Calculated properties

[r2SCAN ΔSCF on r2SCAN+rVV10 geometries] fluorinated (111) surface of cubic bixbyite In2O3 with 3.4 bridging F atoms per nm², surface In atom (bonded to 5 O, and to Cl of the adsorbate; 1.6 Å below the adsorbate-free surface's top heavy atom) beside reacted HCl (split into Cl (on In) and H (on O)), at a coverage of 0.56/nm² (remark: its lab check passed, but had no case like this; other products may be lower): core-level In 3d5/2 binding-energy shift (relative to the substrate's own line) = 0.93 eV, initial-state part of the In 3d5/2 shift (relative to the substrate's own line) = 0.87 eV, final-state (screening) part of the In 3d5/2 shift (relative to the substrate's own line) = 0.06 eV